orthorhombic Ba3Sn2O7 [Cmmm] was studied in r2SCAN+rVV10, where its average Bader charge of Ba equals 1.56 e, its average Bader charge of Sn equals 2.55 e and its average Bader charge of O equals -1.40 e.
Within r²SCAN, tetragonal SrRhIrSn2 [P4/nmm] is found to have an average Bader charge of Sr of 1.42 e, an average Bader charge of Rh of -1.12 e, an average Bader charge of Ir of -1.01 e and an average Bader charge of Sn of 0.36 e.
CsRbNbCl6 [P-31c] was studied in r2SCAN+rVV10, where its average Bader charge of Cs equals 0.89 e, its average Bader charge of Rb equals 0.89 e, its average Bader charge of Nb equals 2.22 e and its average Bader charge of Cl equals -0.67 e.
Within r²SCAN, Y2Mo3O12 [P-421m] is found to have an average Bader charge of Y of 2.35 e, an average Bader charge of Mo of 2.76 e and an average Bader charge of O of -1.08 e.
tetragonal Tb2O2Te [I4/mmm] was studied in r²SCAN, where its average Bader charge of Tb equals 2.07 e, its average Bader charge of O equals -1.40 e and its average Bader charge of Te equals -1.35 e.
orthorhombic V12MoGe3 [Pmmm] was studied in r²SCAN, where its average Bader charge of V equals 0.46 e, its average Bader charge of Mo equals -1.35 e and its average Bader charge of Ge equals -1.39 e.
hexagonal Co7P4 [P-6m2] was studied in r²SCAN, where its average Bader charge of Co equals 0.25 e and its average Bader charge of P equals -0.44 e.
trigonal LiBaPd2Ge2 [P-3m1] was studied in r²SCAN, where its average Bader charge of Li equals 0.86 e, its average Bader charge of Ba equals 1.26 e, its average Bader charge of Pd equals -0.79 e and its average Bader charge of Ge equals -0.27 e.
Within r²SCAN, orthorhombic CrPd6Zn5 [Cmmm] is found to have an average Bader charge of Cr of 0.89 e, an average Bader charge of Pd of -0.52 e and an average Bader charge of Zn of 0.45 e.
Within r²SCAN, orthorhombic Ca3Ga9Al2 [Immm] is found to have an average Bader charge of Ca of 1.34 e, an average Bader charge of Ga of -0.58 e and an average Bader charge of Al of 0.62 e.
monoclinic PtAsTe4 [C2/m] was studied in r2SCAN+rVV10, where its average Bader charge of Pt equals -0.41 e, its average Bader charge of As equals 0.06 e and its average Bader charge of Te equals 0.09 e.
tetragonal SrEuSi2N4 [I-4] was studied in r²SCAN, where its average Bader charge of Sr equals 1.47 e, its average Bader charge of Eu equals 1.44 e, its average Bader charge of Si equals 3.14 e and its average Bader charge of N equals -2.30 e.
Within r²SCAN, orthorhombic Ta4IrC2 [Cmcm] is found to have an average Bader charge of Ta of 1.52 e, an average Bader charge of Ir of -1.99 e and an average Bader charge of C of -2.05 e.
trigonal Ba2TiVS6 [P-3m1] was studied in r²SCAN, where its average Bader charge of Ba equals 1.56 e, its average Bader charge of Ti equals 1.84 e, its average Bader charge of V equals 1.63 e and its average Bader charge of S equals -1.10 e.
tetragonal SrMgSi2P4 [I-4] was studied in r²SCAN, where its average Bader charge of Sr equals 1.46 e, its average Bader charge of Mg equals 1.63 e, its average Bader charge of Si equals 2.11 e and its average Bader charge of P equals -1.83 e.
Within r2SCAN+U, monoclinic CaWF5 [C2/c] is found to have an average Bader charge of Ca of 1.71 e, an average Bader charge of W of 2.24 e and an average Bader charge of F of -0.79 e.
rhombohedral SrNiIrZn [R3m] was studied in r²SCAN, where its average Bader charge of Sr equals 1.40 e, its average Bader charge of Ni equals -0.24 e, its average Bader charge of Ir equals -1.21 e and its average Bader charge of Zn equals 0.06 e.
Within r²SCAN, hexagonal Sc6IrAs2 [P-62m] is found to have an average Bader charge of Sc of 1.36 e, an average Bader charge of Ir of -3.76 e and an average Bader charge of As of -2.21 e.
Within r2SCAN+rVV10, CsTl3Po2 [Immm] is found to have an average Bader charge of Cs of 0.73 e, an average Bader charge of Tl of 0.27 e and an average Bader charge of Po of -0.77 e.
Within r²SCAN, monoclinic In2GaSn2 [C2/m] is found to have an average Bader charge of In of 0.12 e, an average Bader charge of Ga of -0.12 e and an average Bader charge of Sn of -0.06 e.
Within r²SCAN, YCu4Ga8 [I4/mmm] is found to have an average Bader charge of Y of 1.60 e, an average Bader charge of Cu of -0.24 e and an average Bader charge of Ga of -0.08 e.
Within r²SCAN, orthorhombic SrCaAuSi3 [Fmmm] is found to have an average Bader charge of Sr of 1.37 e, an average Bader charge of Ca of 1.45 e, an average Bader charge of Au of -1.45 e and an average Bader charge of Si of -0.46 e.
Within r2SCAN+rVV10, monoclinic AsP3 [Pm] is found to have an average Bader charge of As of 0.23 e and an average Bader charge of P of -0.08 e.
Within r2SCAN+rVV10, trigonal RbHgAsCl6 [P312] is found to have an average Bader charge of Rb of 0.88 e, an average Bader charge of Hg of 0.98 e, an average Bader charge of As of 1.37 e and an average Bader charge of Cl of -0.54 e.
orthorhombic MgPd2Al5 [Immm] was studied in r²SCAN, where its average Bader charge of Mg equals 1.56 e, its average Bader charge of Pd equals -3.56 e and its average Bader charge of Al equals 1.11 e.
tetragonal SrFe4Ge6 [I-42m] was studied in r²SCAN, where its average Bader charge of Sr equals 1.31 e, its average Bader charge of Fe equals 0.01 e and its average Bader charge of Ge equals -0.23 e.
Within r2SCAN+rVV10, orthorhombic C2H9GeNO [Pnma] is found to have an average Bader charge of N of -0.61 e, an average Bader charge of H of -0.09 e, an average Bader charge of Ge of 1.66 e, an average Bader charge of C of 0.34 e and an average Bader charge of O of -0.87 e.
Within r²SCAN, tetragonal BaAuGa2Ge [I4mm] is found to have an average Bader charge of Ba of 1.28 e, an average Bader charge of Au of -1.07 e, an average Bader charge of Ga of 0.21 e and an average Bader charge of Ge of -0.62 e.
Within r²SCAN, tetragonal ordered Zr0.5Ti0.5V2 [I-4m2] is found to have an average Bader charge of Zr of 1.04 e, an average Bader charge of Ti of 1.06 e and an average Bader charge of V of -0.52 e.
LaI3 [Cmcm] was studied in r2SCAN+rVV10, where its average Bader charge of La equals 1.87 e and its average Bader charge of I equals -0.62 e.
MgIn2Al [I-4m2] was studied in r²SCAN, where its average Bader charge of Mg equals 1.51 e, its average Bader charge of In equals -0.63 e and its average Bader charge of Al equals -0.24 e.
Within r2SCAN+rVV10, BaCa2Se3 [P-3m1] is found to have an average Bader charge of Ba of 1.40 e, an average Bader charge of Ca of 1.51 e and an average Bader charge of Se of -1.48 e.